First-principles data

| formula | space group | method | DOS within ~0.2 eV of E_F [states/eV per atom] |
|---|---|---|---|
| IrCu3Al6 | P3m1 | DFT-PBEsol | 0.183 |